Calculations on a sheet of VAsBr with DFT-PBE yield a D(E) averaged from about 0.2 eV below to about 0.2 eV above EF of 0.898 states/eV per atom, a spin polarisation near the Fermi level of -25.38 % and a largest local spin magnetic moment μ_spin of 0.377 μB.